Simulation summary

With r²SCAN, we obtain for NbV2Mn6 (Fmmm) a bulk modulus B of 94 GPa.